{"compound": "amorphous Ga-Zn oxide (Ga:Zn = 1:1)", "system": "O atom (bonded to 1 Ga and 3 Zn; 3.77 Å from the defect) at interstitial H (charge -1; as a hydroxyl; nearest metals Ga at 2.4 Å, Zn at 2.5 Å, Zn at 2.5 Å, Ga at 2.8 Å and Ga at 3.0 Å)", "method": "r2SCAN", "remark": "such values missed their lab check; a learned potential made the glass; metals trap two of the electrons", "C_Q(¹⁷O) [MHz]": -1.68, "EFG asymmetry parameter η": 0.84}